Computed values

Q: What does r²SCAN give for tetragonal potassium yttrium copper oxide (KYCu$_{2}$O$_{4}$) in P4/mmm (absolute temperature 600 K)?
A: The lattice thermal conductivity is 4.4 W/(m K), the isotopically pure lattice thermal conductivity is 4.4 W/(m K), the lattice thermal conductivity in 100 nm grains is 3.4 W/(m K), the lattice thermal diffusivity is 1.4 mm²/s, the isochoric heat capacity is 3.03 MJ/(m³ K) and the heat capacity weighted anharmonic linewidth percent of frequency is 5.7.

Q: What does r²SCAN+U give for orthorhombic yttrium iron oxide (Y$_{3}$FeO$_{6}$) in Cmc2$_{1}$ (absolute temperature 300 K)?
A: The lattice thermal conductivity (a) is 4.9 W/(m K), the lattice thermal conductivity (b) is 4.0 W/(m K) and the lattice thermal conductivity (c) is 7.1 W/(m K).

Q: What does r²SCAN give for Ca2GaSbO6 in P21/c (at 600 K)?
A: The lattice thermal conductivity is 3.6 W/(m K), the isotopically pure lattice thermal conductivity is 3.6 W/(m K), the lattice thermal conductivity in 100 nm grains is 3.1 W/(m K), the lattice thermal diffusivity is 1.1 mm²/s, the isochoric heat capacity is 3.37 MJ/(m³ K) and the heat capacity weighted anharmonic linewidth percent of frequency is 4.6.

Task: estimate the r²SCAN result for monoclinic GeLi$_{2}$S$_{4}$Zn in Pc (absolute temperature 300 K).
Answer: lattice thermal conductivity (a) 9.0 W/(m K), lattice thermal conductivity (b) 7.5 W/(m K) and lattice thermal conductivity (c) 7.8 W/(m K)

Q: What does r²SCAN give for orthorhombic B$_{2}$BaS$_{6}$ in Cmce (absolute temperature 300 K)?
A: The lattice thermal conductivity is 2.0 W/(m K), the isotopically pure lattice thermal conductivity is 2.0 W/(m K), the lattice thermal conductivity in 100 nm grains is 1.6 W/(m K), the lattice thermal diffusivity is 1.3 mm²/s, the isochoric heat capacity is 1.52 MJ/(m³ K) and the heat capacity weighted anharmonic linewidth percent of frequency is 3.6.

Task: estimate the r²SCAN result for rhombohedral Cu$_{3}$SeTe$_{3}$V in R3m (absolute temperature 600 K).
Answer: lattice thermal conductivity 2.7 W/(m K), isotopically pure lattice thermal conductivity 2.8 W/(m K), lattice thermal conductivity in 100 nm grains 1.8 W/(m K), lattice thermal diffusivity 1.7 mm²/s, isochoric heat capacity 1.65 MJ/(m³ K) and heat capacity weighted anharmonic linewidth percent of frequency 3.8

Task: estimate the r²SCAN result for triclinic B$_{2}$GaLi$_{3}$O$_{6}$ in P-1 (absolute temperature 600 K).
Answer: lattice thermal conductivity (a) 3.6 W/(m K), lattice thermal conductivity (b) 2.0 W/(m K) and lattice thermal conductivity (c) 2.2 W/(m K)

Task: estimate the r²SCAN result for Ca3PN in Pnma (at 600 K).
Answer: lattice thermal conductivity 1.9 W/(m K), isotopically pure lattice thermal conductivity 1.9 W/(m K), lattice thermal conductivity in 100 nm grains 1.7 W/(m K), lattice thermal diffusivity 0.97 mm²/s, isochoric heat capacity 1.93 MJ/(m³ K) and heat capacity weighted anharmonic linewidth percent of frequency 5.8